Simulation summary

Q: What does LDA give for a (11-20) surface slab of In4NP3 (around 10 angstroms thick, outermost phosphorus swapped out for arsenic)?
A: The ionization energy is 5.14 eV.